Calculated properties

Crystal	Space group	Theory	Electronic part of the relative permittivity from the PBEsol functional
rhombohedral thallium bismuth indium sulfide Tl2BiInS4	#166	PBEsol, on the structure from r2SCAN	12.68
SrFeP2O7	P21/c	PBEsol, on the structure from r2SCAN+U	3.34
trigonal Ag2TeCl6	#162	PBEsol, on the structure from r2SCAN+rVV10	6.95
tetragonal calcium chromate	#141	PBEsol, on the structure from r2SCAN+U	3.64